{"formula": "chlorinated α-Al2O3(0001) surface with 5.1 terminal Cl/nm² and 5.1 bridging OH/nm²", "case": "etch step *AlCl + *OH + HF(g) + HF(g) → *AlCl-F + HF(g) + H2O(g) (HF turning OH into H2O, with a second HF as the proton's relay), 1.37 nm² cell", "xc": "rev-vdW-DF2//r2SCAN+rVV10", "remark": "not checked against measurements; the product is barely a minimum", "E_a,rev (from adsorbed products) [eV]": 0.02}
{"formula": "amorphous In-Ga-O with In:Ga = 2:1", "case": "In atom (neighbours O at 2.06, 2.08, 2.15, 2.21, 2.25 and 2.57 Å; nearest metal In at 3.11 Å; 5.37 Å from the defect) at an O vacancy (charge +1; the missing O was bonded to 3 In and 1 Ga; nearest metals In at 1.9 Å, In at 2.1 Å, Ga at 2.2 Å, In at 2.7 Å and Ga at 3.3 Å)", "xc": "r2SCAN meta-GGA", "remark": "a learned potential made the glass; this form is never the stable one in HSE06", "spin-up minus spin-down s-electron count in the atomic PAW sphere [electrons]": 0.002, "l = 1 projected spin population in the atom's PAW augmentation sphere [electrons]": 0.001, "atomic d spin population ρ_d within the PAW radius [electrons]": 0.001}
{"formula": "bixbyite In2O3", "sg": "Ia-3, #206", "case": "Sc-on-In substitution, on the In site with 6 O neighbours at a mean 2.19 Å, net spin 1 μB at charge +1 and 0 μB at charge 0", "xc": "HISS", "remark": "the host also self-traps holes; such values missed their lab check", "vertical excitation energy from the VBM to the defect level, initial charge state +1 [eV]": 2.06}
{"formula": "Si(100) 2×1 with both atoms of every dimer bearing one Cl", "case": "etch step (*Si)2SiCl2 + HCl(g) → (*Si)SiCl3 + *SiH (HCl breaking the Si-Si back bond; once the site has reacted with 1 HCl), 1.18 nm² cell", "xc": "transition-state theory on ωB97M-V//r2SCAN+rVV10 with a CCSD(T) cluster correction", "remark": "r2SCAN+rVV10 missed its lab check on barriers; includes the strain of a crowded layer", "log10 of the pseudo-first-order rate constant in s⁻¹ per free site, from the gas at 1 Torr and 25 °C": -27.4, "log10 of the pseudo-first-order rate constant in s⁻¹ per free site, from the gas at 1 Torr and 250 °C": -14.6, "log10 of the pseudo-first-order rate constant in s⁻¹ per free site, from the gas at 1 Torr and 600 °C": -7.6, "log10 of the surface reaction rate constant in s⁻¹ at 25 °C, from the adsorbed state": -21.8, "log10 of the surface reaction rate constant in s⁻¹ at 250 °C, from the adsorbed state": -8.0}
{"formula": "N_Si defect in the topmost plane of the Si-terminated (011) surface of PtSi", "case": "axes b < a < c, N relaxes off the site", "xc": "BEEF-vdW on rescaled rev-vdW-DF2 geometries", "remark": "the same calculation in rev-vdW-DF2 missed its lab check on pure metals", "N-on-Si defect formation energy E_f (chemical potentials: gas-phase NH3 − 3/2 H2 for N, elemental solid for Si) [eV]": 2.71}
{"formula": "polar orthorhombic (Pca21) Hf0.5Zr0.5O2 with Al on 12.5% of the cation sites, Si on 6.25% of the cation sites and compensating vacancies on 3.12% of the O sites", "case": "stress-free, one quasi-random Hf13Zr13Al4Si2O62 cell", "xc": "r2SCAN+rVV10", "remark": "the polar phase is strongly distorted", "mean strain-clamped static permittivity, electronic plus ionic": 24.5, "clamped static relative permittivity along a (long axis)": 20.0, "static dielectric constant along b at fixed strain": 25.7, "ε_c at fixed strain (static, polar axis)": 27.8}
{"formula": "monoclinic HfO2", "sg": "P2_1/c, #14", "case": "Fe-on-Hf substitution, charge +1, spin 5/2, about C1 symmetry, nucleus: O with 1 Fe at 1.80 Å and 2 Hf at 2.15 to 2.19 Å, 1.8 Å from the atom with the most spin", "xc": "PBEsol on HSE06 geometries", "remark": "not a gapped ground state in this method", "a_iso(¹⁷O) [MHz]": -4.40, "¹⁷O anisotropic HFCC A_aniso (A∥ = A_iso + 2A_aniso) [MHz]": -4.55, "e²qQ/h for ¹⁷O [MHz]": -3.67, "∫(ρ↑ − ρ↓) dV over the atom's Voronoi cell [electrons]": 0.228}
{"formula": "gas-phase dissociative ionization e⁻ + Hthd → (CH3)3CC(O)CHC(OH)C(CH2)(CH3)2 + H⁺ + 2 e⁻", "case": "parent molecule: 2,2,6,6-tetramethyl-3,5-heptanedione (enol)", "xc": "B2GP-PLYP-D3(BJ)//ωB97X-D3(BJ)", "remark": "this method's mean absolute error is over its lab check's limit", "thermodynamic threshold energy at 0 K [eV]": 17.83}
{"formula": "wurtzite-type Al0.75Sc0.25N substituted with zinc on 18.8% of the cation sites and compensating nitrogen vacancies on 6.25% of the nitrogen sites", "case": "stress-free, one quasi-random Al27Sc12Zn9N45 cell", "xc": "r2SCAN meta-GGA", "longitudinal wave velocity along the c axis at constant electric displacement [km/s]": 7.87}
{"formula": "amorphous In-Ga-Zn-O (In:Ga:Zn = 4:1:1)", "case": "O atom (bonded to 3 In and 1 Zn; 2.53 Å from the defect) at an O vacancy (charge +2; the missing O was bonded to 3 In and 1 Zn; nearest metals Zn at 2.1 Å, In at 2.4 Å, In at 2.7 Å, In at 2.8 Å and Ga at 3.2 Å)", "xc": "HSE06 on r2SCAN geometries", "remark": "such values missed their lab check; a learned potential made the glass; includes a lasting rearrangement of the glass", "oxygen-17 quadrupolar coupling C_Q [MHz]": 1.38}
{"formula": "Ti3B4", "sg": "Immm, #71", "xc": "TASK", "remark": "not checked against measurements", "(ρ₀λ)_a, constant mean free path [×10⁻¹⁶ Ω m²]": 8.59, "resistivity–mean free path product for transport along b, constant-λ approximation [×10⁻¹⁶ Ω m²]": 19.9, "c-axis ρ₀λ figure of merit in the constant-mean-free-path approximation [×10⁻¹⁶ Ω m²]": 21.1, "direction-averaged ρ₀λ product (constant mean free path approximation) [×10⁻¹⁶ Ω m²]": 14.0}
{"formula": "amorphous In-Ga-Zn-O (In:Ga:Zn = 2:1:1)", "case": "In atom (bonded to 5 O; 2.89 Å from the defect) at interstitial H (charge +1; as a hydroxyl; nearest metals In at 2.6 Å, In at 2.8 Å, Ga at 2.8 Å, In at 2.9 Å and Ga at 3.1 Å)", "xc": "r2SCAN meta-GGA", "remark": "not checked against measurements; a learned potential made the glass; without the cell's charged background, about 0.2 eV higher per unit of positive charge; with the core hole its sign may differ", "initial-state In 1s binding energy relative to the average for indium in the defect-free film [eV]": 0.39, "initial-state chemical shift of the In 1s XPS binding energy from the same atom's defect-free value [eV]": 0.14}
{"formula": "one fluorine atom introduced into the amorphous MoN structure", "case": "in one cell, at the highest saddle of the easiest endless path, with nearby atoms Mo 2.11, Mo 2.17, Mo 2.23, N 2.25 Å away", "xc": "r2SCAN meta-GGA", "remark": "a learned potential made the glass; no mode is imaginary here, as the unstable one also moves the host", "lowest of the three normal-mode frequencies of fluorine in a rigid host [1/cm]": 201, "frequency of the second-lowest of the three fluorine vibrational modes with the host held fixed [1/cm]": 292, "F vibrational frequency (frozen host, highest of three modes) [1/cm]": 525}
{"formula": "Cu segregated to the coincidence interface between Mo(110) and TiN(001)", "case": "one solute atom per 0.84 nm², matched at 12:10 surface cells, rotated by 26.2°, TiN strained by -1.9% and -4.1%", "xc": "DFT (PBEsol)", "remark": "the same calculation in r2SCAN missed its lab check; an idealized interface, with no sites tried inside the TiN; the fracture surfaces are metastable", "ΔW_sep per solute atom (Rice-Wang), solute on the TiN fracture surface, negative for embrittlement [eV]": 2.60}
{"formula": "gaseous NbI", "case": "name: niobium monoiodide", "xc": "ωB97M-V//ωB97X-D3(BJ)", "change in cation energy upon geometry optimization from the neutral structure [eV]": -0.05}
{"formula": "N out-diffusion at the Ru(0001) surface", "case": "the most weakly bound atom of an adsorbed layer of 10.5 N atoms/nm² (6 per cell), with the others left on the surface, from its most stable site 2.15 to 4.3 Å deep to that up to 2.15 Å deep", "xc": "r2SCAN+rVV10 + harmonic transition-state theory on rescaled rev-vdW-DF2 geometries and vibrations", "remark": "not checked against measurements", "common logarithm of the first-order rate constant (s⁻¹) at 200 °C": 0.4, "common logarithm of the first-order rate constant (s⁻¹) at 300 °C": 2.5, "common logarithm of the first-order rate constant (s⁻¹) at 400 °C": 4.1}
{"formula": "the reaction SiF4* → SiF3* + F* on Ni-terminated δ-Ni2Si(100) (axes b < a < c)", "xc": "harmonic transition-state theory on RPBE//rev-vdW-DF2", "log10 of the reverse rate constant in s⁻¹ at 300 °C, per site at unit coverages": 3.1, "log10 of the probability of reaction per surface impingement from the gas at 300 °C": -14.0}
{"formula": "amorphous Si3N4 surface with 4.3 NH2 nm⁻² and 4.3 NH nm⁻²", "case": "bis(ethylcyclopentadienyl)ruthenium adsorbed on a full inhibitor layer of butanoic acid (bound by nPrCOOH + NH2* → C4H7O2* + NH3; 4.3 per nm²), 1.16 nm² cell", "xc": "optB88-vdW//r2SCAN+rVV10", "remark": "not checked against measurements; one patch of a glass that a learned potential made; the slab has a lower form", "energy change on adsorption of the intact molecule (negative if bound) [eV]": -1.07}
{"formula": "free-standing (100) slab of polar orthorhombic (Pca21) ZrO2 with 6 cation layers", "case": "polar axis c, with 4 H2O taken up on each face per 26 Å² cell", "xc": "r2SCAN+rVV10", "remark": "not checked against measurements; some molecules are loosely bound and turn easily; sensitive to the arrangement of H", "mean cation q_Bader (cation layer 1 from the higher-E_vac face) [e]": 2.68, "mean cation q_Bader (cation layer 2 from the higher-E_vac face) [e]": 2.68, "mean cation q_Bader (cation layer 3 from the higher-E_vac face) [e]": 2.68, "mean cation q_Bader (cation layer 4 from the higher-E_vac face) [e]": 2.68, "mean cation q_Bader (cation layer 5 from the higher-E_vac face) [e]": 2.68, "mean cation q_Bader (cation layer 6 from the higher-E_vac face) [e]": 2.70}
{"formula": "GaN", "sg": "P6_3mc, #186", "case": "substitutional Sb solute on the Ga site at the (0001) growth fault (I1), charge 0", "xc": "r2SCAN meta-GGA", "Bader charge of Sb at the site nearest the fault plane [e]": 1.55, "nearest-neighbour distance of Sb at the site closest to the fault plane [Å]": 2.101, "Bader charge of Sb far from the fault [e]": 1.59, "Sb nearest-neighbour distance far from the fault plane [Å]": 2.131, "relaxation volume far from the fault [Å3]": 11.7}
{"formula": "quartz (SiO2)", "sg": "P3_221, #154", "case": "Be-on-Si substitution, net spin 1 μB at charge +1 and 0 μB at charge 0", "xc": "r2SCAN meta-GGA", "remark": "the same atoms are lower as another defect; the spin is unsure; such values missed their lab check", "ħΩ (charge +1, +1/0 configuration coordinate) [meV]": 25, "reorganisation energy λ for q = 0, starting at the q = +1 equilibrium geometry [eV]": 0.98, "dimensionless Huang–Rhys coupling constant S for the defect relaxing in charge state 0 from its charge +1 geometry": 23, "ħΩ (charge 0, +1/0 configuration coordinate) [meV]": 32, "emission FWHM at 0 K for electron capture in charge state +1 [eV]": 0.62}
{"formula": "V_As centre in the near-interface region of Al2O3 on cation-terminated In0.5Ga0.5As(001)", "case": "7.9 Å into the In0.5Ga0.5As from interface 2, the lower cation-terminated (001) face of In0.5Ga0.5As against Al2O3, at a site bonded to 2 Ga + 2 In", "xc": "TASK", "remark": "one site in one model; one charge is only metastable; the defect moves or rebonds away from this site; not converged with the cell's size; the same calculation in HSE06 missed its lab check", "thermodynamic charge transition level ε(-1/-3) referenced to the In0.5Ga0.5As valence band maximum [eV]": 1.00}
{"formula": "the gas-phase dissociation GeCl2 → GeCl + Cl", "xc": "r2SCAN-D4//ωB97X-D3(BJ)", "remark": "not checked against measurements", "bond dissociation energy at 0 K [eV]": 4.12}
{"formula": "Si-N bond scission by aqueous NH3 in Si(NHSiH3)2(OH)-NHSiH3 (a model cluster for Si3N4)", "case": "3 further explicit waters, etchant at 1 mol/L, associative path", "xc": "ωB97M-V/C-PCM//B3LYP-D4", "remark": "this method missed its lab check; the change with temperature is unreliable; ωB97M-V's Si-N barriers are far below those from measured etch rates", "log10 of the per-bond transition state theory rate in s⁻¹ at 80 °C in 1 M etchant": -4.1}
{"formula": "amorphous In-Zn-O with In:Zn = 1:3", "case": "In atom (bonded to 6 O; 2.92 Å from the defect) at interstitial H (charge -1; as H on metal; nearest metals Zn at 1.6 Å, Zn at 1.9 Å, In at 2.9 Å, Zn at 3.0 Å and Zn at 3.0 Å)", "xc": "LAK on r2SCAN geometries", "remark": "such values missed their lab check, which had only other elements; a learned potential made the glass; usually not the lowest form at this charge", "nuclear quadrupole interaction constant C_Q(¹¹⁵In) [MHz]": -227}
{"formula": "an isolated pair of neutral K and Te atoms", "case": "lowest electronic state found, spin-unrestricted", "xc": "scalar-relativistic r2SCAN", "2M_S at R = 2.2 Å": 1, "2M_S at R = 2.4 Å": 1, "2M_S at R = 2.6 Å": 1}
{"formula": "gaseous Rh(Me-amd)(C2H4)", "case": "name: (N,N'-dimethylacetamidinato)(ethylene)rhodium", "xc": "ωB97M-V without VV10//ωB97X-D3(BJ)", "remark": "not checked against measurements", "average static electronic dipole polarizability [Å3]": 19.1}
{"formula": "alpha-BeO", "case": "In-on-Be substitution, charge +1, no free-carrier scattering, 1e20 defects/cm³, averaged over directions", "xc": "PBEsol (partly with r2SCAN force constants) + T-matrix and Boltzmann transport", "remark": "the same calculation in r2SCAN missed its lab check on dopants that give free carriers; the defect's scattering is probably a little low; from a small supercell, whose images affect the defect strongly", "lattice contribution to the thermal conductivity at 200 K [W/mK]": 183, "lattice contribution to the thermal conductivity at 400 K [W/mK]": 131, "lattice contribution to the thermal conductivity at 600 K [W/mK]": 95.5}
{"formula": "(01-12) face of α-AlF3 after addition of one AlF3 formula unit", "case": "ligand transfer F* + HCOOH → HCOO* + HF, which hands HCOO to the added Al atom (originally bonded to 5 F), 1.92 nm² cell", "xc": "rev-vdW-DF2//r2SCAN+rVV10", "remark": "r2SCAN+rVV10 missed its lab check on barriers; a higher saddle may lie on the way; a lower path may exist; the barrier may be largely the molecule's release from another site", "ΔE‡ relative to the adsorbed state [eV]": 2.03, "apparent activation barrier relative to the separated reactants [eV]": 0.15, "reverse activation barrier relative to the adsorbed products [eV]": 1.00}
{"formula": "transition state 2 for aqueous-phase rupture of the Ge–Sn bond by F⁻ in a Ge(OH)3-SnH3 cluster representing GeSn", "case": "3 further explicit waters, etchant at 1 mol/L, associative path; at this point: Ge-Sn breaks", "xc": "B3LYP-D4/C-PCM", "Ge–Sn distance to the leaving group [Å]": 3.564, "imaginary frequency magnitude [1/cm]": 47}
{"formula": "gaseous MoH2Cl", "case": "name: chlorodihydridomolybdenum", "xc": "ωB97X-D3(BJ)", "ZPE [eV]": 0.346}
{"formula": "MoOCl4 on Mo(110) with 7.1 preadsorbed CH3 per nm²", "case": "1.12 nm² cell", "xc": "rev-vdW-DF2", "remark": "the layer rearranges into a higher form than its reference, and a lower one may exist", "net adsorbate charge (Bader partitioning of the electron density) [e]": -2.01, "Δφ on adsorption [eV]": 1.32, "maximum harmonic vibrational wavenumber of the adsorbate [1/cm]": 524}